Computed values

Q: What does DFT (r2SCAN) give for Na₆OTe₂ (#225)?
A: The K0 is 21 GPa.

Q: What does DFT (r2SCAN) give for HfSb (#194)?
A: The K0 is 105 GPa.

Task: estimate the DFT (r2SCAN) result for Li₂AgGa (#216).
Answer: K0 54 GPa

Task: estimate the DFT (r2SCAN) result for CaScTl (#194).
Answer: K0 49 GPa

Task: estimate the DFT (r2SCAN) result for Cu2MgSiTe4 (I-42m).
Answer: K0 52 GPa

Task: estimate the DFT (r2SCAN) result for SmPdSn (#62).
Answer: K0 95 GPa

Q: What does DFT (r2SCAN) give for Ti₅MnSb₂ (#140)?
A: The K0 is 113 GPa.

Task: estimate the r2SCAN+D4 result for Bi₃AsTe₆ (#160).
Answer: K0 28 GPa